* GeMg2N4Pb (Pmn2_1, no. 31): HSE06 hybrid DFT calculated least direct gap 1.80 eV
* CdGa4Sb4Se (Cm, no. 8), temperature: 300: r2SCAN meta-GGA lattice thermal conductivity along c at 300 K by the Boltzmann equation in r2SCAN 8.69 W/(m K)
* half-Heusler NbRuSb (F-43m): r²SCAN+rVV10 shear modulus 74 GPa, Young's modulus 197 GPa
* cadmium cyanamide (R-3m, no. 166): an optimally tuned hybrid (PBE-based, with a spin-orbit correction) calculated excess of the least direct gap over the band gap, by the optimally tuned hybrid 0.05 eV